{"formula": "Rb3MnO3", "sg": "P21/c", "xc": "r2SCAN+U", "avg. on-site spring constant k of Rb [N/m]": 47, "avg. on-site spring constant k of Mn [N/m]": 314, "avg. on-site spring constant k of O [N/m]": 131}